Simulation summary

When P-substituted Si3Ge (P-4m2 host, 0.521% P occupancy of the Si sites, 1.9×10²⁰ dopants per cm³) (ordered alloy, periodic array of neutral dopants, site next to 4 Si, undoped r2SCAN lattice, site symmetry -42m, no SOC) is calculated with r2SCAN (remark: not checked against measurements; another form is close in energy, and other methods may prefer it), the Ec(0.33 of Γ→Z) − E_CBM in the undoped host is 0.189 eV and the Δ(E_valley − E_CBM) on doping for the conduction valley at fraction 0.33 from Γ toward Z is -0.006 eV. We ran LAK on r2SCAN geometries on Si3Ge (P-4m2) doped with tin to 3.8×10²⁰ cm⁻³ (1.04% of the silicon sites) (ordered alloy, periodic neutral dopants, site beside 2 Si and 2 Ge, undoped r2SCAN lattice, site symmetry mm2, no SOC) (remark: not checked against measurements; another form is close in energy, and other methods may prefer it) and found that its Ec(0.33 of Γ→Z) − E_CBM in the undoped host is 0.156 eV and its Δ(E_valley − E_CBM) on doping for the conduction valley at fraction 0.33 from Γ toward Z is 0.002 eV.